According to HSE06 on r²SCAN geometries, an O atom (bonded to 2 In and 1 Ga; 2.95 Å from the defect) at an O vacancy (charge 0; the missing O was bonded to 1 In and 3 Zn; nearest metals In at 1.6 Å, Zn at 1.8 Å, Zn at 2.2 Å, Zn at 2.6 Å and In at 3.2 Å) in InGaZnO4 with an amorphous structure (remark: such values missed their lab check; a learned potential made the glass) has a quadrupole coupling C_Q of ¹⁷O of -3.41 MHz.
According to transition-state theory on optB88-vdW//r²SCAN+rVV10, the reaction OH* + PhCOOH → C7H5O2* + H2O (PhCOOH = benzoic acid) on amorphous SiO2 surface with an OH density of 4.1 nm⁻² (1.45 nm² cell, gas at 10 Pa) (remark: not checked against measurements; one patch of a glass that a learned potential made; the slab has a lower form; with estimated vibrations) has a Arrhenius activation energy of desorption of the gaseous product (250 °C) of 0.58 eV and a log10 of the rate constant of desorption of the gaseous product in s⁻¹ (250 °C) of 9.8.
According to rev-vdW-DF2//r²SCAN+rVV10, the reaction O-H* + HfCp(NMe2)3 → O-Hf(C5H5)(NMe2)2* + HNMe2 (HfCp(NMe2)3 = (cyclopentadienyl)tris(dimethylamido)hafnium) at a full inhibitor layer of ethanol (bound by EtOH + OH* → C2H5O* + H2O; 5.9 per nm²), less one molecule per cell, on amorphous HfO2 with 6.7 OH per nm² (1.19 nm² cell) (remark: not checked against measurements; one patch of a glass that a learned potential made) has a transition-state energy (relative to the separated reactants) of 1.55 eV, an activation barrier (from the adsorbed state) of 2.34 eV, a shift of the transition-state energy by the inhibitor (inhibited less uninhibited surface, each at its best site) of 2.95 eV, a reaction energy (from the separated reactants to the adsorbed products) of 1.57 eV and a reaction energy (from the separated reactants to the separated products) of 0.44 eV.
According to RPBE//r²SCAN+rVV10, hydroxylated anatase TiO2(001), with 4.7 terminal OH per nm², after replacing 1.6 OH per nm² by F (1.28 nm² cell) (remark: a rebuilt layer, which a real surface needn't reach) has a shift of the vacuum level from the unmodified surface (against the potential deep in the slab) of 0.36 eV.
According to transition-state theory on rev-vdW-DF2//r²SCAN+rVV10, the reaction AlMe2(OiPr) → AlMe(OiPr)* + Me* (AlMe2(OiPr) = isopropoxodimethylaluminium) at a full inhibitor layer of acetylacetone (enol) (bound by Hacac → C5H7O2* + ½ H2; 2.5 per nm²), less one molecule per cell, on bare ruthenium(0001) (1.57 nm² cell, gas at 10 Pa) (remark: not checked against measurements; other bonds change too; with estimated vibrations) has a log10 of the net rate per site in s⁻¹, ignoring competing reactions (150 °C) of 4.4, a log10 of the net rate per site in s⁻¹, ignoring competing reactions (250 °C) of 4.3 and a log10 of the net rate per site in s⁻¹, ignoring competing reactions (350 °C) of 4.3.
At the transition-state theory on r²SCAN+rVV10 level, the reaction benzotriazole → C6H4N3* + H* (by N-H scission, with the H going to the surface's N) on TiN(100) (clean surface) (1.16 nm² cell, gas at 10 Pa) (remark: this method missed its lab check on sticking probabilities; the product can fall back, so it assumes a further step that takes 1 s; with estimated vibrations) shows a log10 of the net rate per site in s⁻¹, ignoring competing reactions (150 °C) of 0.3, a log10 of the net rate per site in s⁻¹, ignoring competing reactions (250 °C) of 0.2, a log10 of the net rate per site in s⁻¹, ignoring competing reactions (350 °C) of -0.8 and a log10 of the net rate per site in s⁻¹, ignoring competing reactions (450 °C) of -2.6.
According to HSE06 on r²SCAN geometries, an O atom (bonded to 3 In; 3.11 Å from the defect) at an O vacancy holding one H (charge +1; as H on metal; the missing O was bonded to 3 In; nearest metals In at 2.1 Å, In at 2.3 Å, In at 2.5 Å, In at 3.1 Å and In at 3.2 Å) in amorphous In-Zn mixed oxide with a molar In-to-Zn ratio of 5:1 (remark: such values missed their lab check; a learned potential made the glass) has a quadrupole coupling C_Q of ¹⁷O of 8.34 MHz.
According to B2GP-PLYP-D3(BJ)//ωB97X-D3(BJ), gaseous Ta(NMe2) (name: (dimethylamido)tantalum) (remark: the singlet is spin-contaminated, so the true gap is probably about twice this; spin-contaminated) has an electronic energy of the singlet relative to the triplet of 0.34 eV.